First-principles data

CaPb4Se5 (I4/mmm) | r²SCAN+rVV10 | formation enthalpy -0.99 eV per atom
Ge2B2As4O13 (Pba2, No. 32) | HSE06 | calculated band gap 5.66 eV
ordered Cs3CuSiTe3.5Se0.5 (Cm, No. 8) | r2SCAN | electronic part of the relative permittivity at the r²SCAN level 4.45
MoS4 (Cccm, No. 66) | r²SCAN+rVV10 | mass per unit volume 3.60 g cm⁻³ | E_hull (compound itself excluded from the hull) 263 meV atom⁻¹ | E_coh per atom 3.99 eV per atom | electronic density of states at the Fermi level N(E_F) 0.55 per eV per atom
GaAsHBr (P3m1) | r²SCAN+rVV10 | formation enthalpy -0.42 eV per atom
GdTiNbO6 (Pna21, No. 33), gap: HSE06, wavelength: 193, period: 100, width: 30, height: 150 | an index that was given by hand (remark: with an index that was given by hand) | extinction ratio of the wire-grid polariser at a wavelength of 193 nm 62.9 dB | transmission of the wire grid at 193 nm 28 % | refractive index n of the film at 193 nm 2.21 | film k at 193 nm 1.17
Mg2TiAlB8 (P6/mmm, No. 191), spin-orbit: if heavy | phonons alone in r²SCAN, at 300 K | intrinsic (phonon-limited) resistivity ρ at 300 K 8.08 μΩ cm | electron MFP at 300 K (r²SCAN, incl. SOC correction if any) 25.0 nm
MnF2 (Fm-3m) | HSE06 | calculated band gap 5.31 eV; vs experiment: MnF2 (rutile, P42/mnm): band gap 9.0 eV
ZrNb3Zn (P4mm) | PBEsol | mass per unit volume 8.18 g cm⁻³ | E_hull (compound itself excluded from the hull) 33 meV atom⁻¹ | electronic density of states at the Fermi level N(E_F) 0.98 per eV per atom
CaGaB3O7 (Cmme, No. 67) | r2SCAN | electronic part of the relative permittivity at the r²SCAN level 3.16
In2Po2O7 (Fd-3m, No. 227) | r²SCANh | mean atomic volume 13.3 Å^3/atom
RbPrSe4 (P4/nbm, No. 125) | r²SCAN+rVV10 | formation enthalpy -1.38 eV per atom
HfBi (Cmcm, No. 63) | r2SCAN | net spin moment 0.00 μ_B/atom
KBa3Ce3PaAs8 (R-3m, No. 166), temperature: 600, bands: hse06, carriers: holes, doping: 19 | perturbation theory (r²SCAN) | electronic contribution to the dielectric constant as entered in AMSET 13.1
Ca2Mg2Cu3Zn12 (R-3m, No. 166) | r2SCAN | mean atomic volume 15.8 Å^3/atom
RbGdTi2O6 (Cmc21, No. 36) | r2SCAN | net spin moment 0.00 μ_B/atom